DFT (r2SCAN) predicts that rhombohedral Cs2LiAl3F12 (R-3m) has an rms displacement of F along c at 298 K of 0.118 Å and a square root of the mean-square displacement (MSD) of F along an axis normal to c at 298 K of 0.112 Å. r2SCAN+U predicts that triclinic NiV2O6 (at T = 300 K) has a phononic part of the thermal conductivity of 5.8 W m-1 K-1, a lattice thermal conductivity κ_pure of isotopically pure material of 5.8 W m-1 K-1, a lattice thermal conductivity at a grain size of 100 nm of 4.2 W m-1 K-1, a lattice contribution to the thermal diffusivity of 2.1 mm²/s, a heat capacity at constant volume (Cv) of 2.75 MJ/(m³ K) and a heat-capacity-weighted phonon–phonon linewidth in per cent of frequency of 1.7. r2SCAN + SOC gives electrons in BeO (F-43m) a S (900 K, doping 1e+18 cm⁻³) of -638 μV/K, a S (900 K, doping 1e+19 cm⁻³) of -441 μV/K, a S (900 K, doping 1e+20 cm⁻³) of -247 μV/K and a S (900 K, doping 1e+21 cm⁻³) of -89 μV/K. DFT (r2SCAN) predicts that cubic SrMgNiH4 (P213) has an electron Fröhlich coupling constant of 2.67, an electron-polaron binding energy Eb of 95 meV, an electron polaron effective mass of 3.0 m0, a Fröhlich coupling constant α for holes of 3.32, a binding energy E_pol of a hole polaron of 119 meV and a hole-polaron mass m_pol of 5.0 m0. r2SCAN and r2SCAN+rVV10 gives tetragonal BaGa2Se4 (I422) (remark: signs depend on the cell's orientation) a linear electrooptic coefficient r41 (electronic only) of 0.00 pm/V. r2SCAN+rVV10 predicts that CdZnTeSe (R3m) (at 300 K) has a 3rd-order/2nd-order force ratio in percent for thermal displacements with classical statistics of 22, a percentage share of four-phonon interactions in the scattering of heat-conducting phonons of 21 and a percentage contribution of tunneling to thermal conductivity of 1. r2SCAN + SOC gives monoclinic RhAs2 (P21/c) (remark: The undoped crystal's own electrons and holes change the coefficient by 10 μV/K or more up to 10¹⁹ per cm³ at 600 K and up to 10²⁰ at 900 K, and the second set's often at heavier doping and lower temperature too. Those values hang on the gap, and on giving electrons and holes the same relaxation time. r2SCAN usually makes a gap too narrow. HSE06 gives these bands a gap of 0.68 eV) an intrinsic Seebeck coefficient at 300 K of -12 μV/K, an intrinsic Seebeck coefficient at 600 K of 72 μV/K and an intrinsic Seebeck coefficient at 900 K of 72 μV/K. r2SCAN and HSE06 predicts that zinc-blende MnS has a ν of the strongest IR band of 286 cm⁻¹, an intensity of the strongest IR band of 519 km/mol, a combined IR intensity of all vibrational modes of 519 km/mol and a highest polar longitudinal optical phonon frequency of 349 cm⁻¹. DFT (r2SCAN) gives CuVO3F (P-1) (at 300 K) a 3rd-order/2nd-order force ratio in percent for thermal displacements with classical statistics of 15, a percentage share of four-phonon interactions in the scattering of heat-conducting phonons of 9 and a percentage contribution of tunneling to thermal conductivity of 10. DFT (r2SCAN) gives the V 2p XPS peak of monoclinic VO2 (P21/c) (reference: vanadium, in space group 229) a BE relative to EF of 513.11 eV, a core-level shift (CLS) of 1.01 eV, a core-level binding energy shift due to initial-state effects of 1.78 eV and a core-hole screening contribution to the binding energy shift of -0.77 eV. HSE06 + SOC gives p-type conduction in hexagonal Al3BC (P63/mmc) a S (900 K, doping 1e+18 cm⁻³) of 562 μV/K, a S (900 K, doping 1e+19 cm⁻³) of 473 μV/K, a S (900 K, doping 1e+20 cm⁻³) of 278 μV/K and a S (900 K, doping 1e+21 cm⁻³) of 100 μV/K. DFT (r2SCAN) predicts that monoclinic YCuW2O8 (P2/c) has an Y root mean square displacement (1D RMSD) at 298 K of 0.092 Å, a Cu root mean square displacement (1D RMSD) at 298 K of 0.127 Å, a W root mean square displacement (1D RMSD) at 298 K of 0.077 Å and an O root mean square displacement (1D RMSD) at 298 K of 0.100 Å.